DFT results

Ag2InGaTe4 (I-42m) by r²SCAN+SOC (remark: The undoped crystal's own electrons and holes change the coefficient by 10 μV/K or more up to 10¹⁸ per cm³ at 300 K, up to 10¹⁹ at 600 K and up to 10²⁰ at 900 K, and the second set's often at heavier doping and lower temperature too. Those values, of which some even have their sign reversed, hang on the gap, and on giving electrons and holes the same relaxation time. r2SCAN usually makes a gap too narrow. HSE06 gives these bands a gap of 0.43 eV) => relaxation-time-normalized electrical conductivity of the undoped crystal parallel to the a axis at room temperature 0.19 ×10¹⁸ per Ω m s, relaxation-time-normalized electrical conductivity of the undoped crystal parallel to the a axis at 600 K 0.83 ×10¹⁸ per Ω m s, relaxation-time-normalized electrical conductivity of the undoped crystal parallel to the a axis at 900 K 2.2 ×10¹⁸ per Ω m s, intrinsic c-axis conductivity per unit relaxation time (σ_c/τ) at room temperature 0.11 ×10¹⁸ per Ω m s, intrinsic c-axis conductivity per unit relaxation time (σ_c/τ) at T = 600 K 0.60 ×10¹⁸ per Ω m s, intrinsic c-axis conductivity per unit relaxation time (σ_c/τ) at T = 900 K 1.7 ×10¹⁸ per Ω m s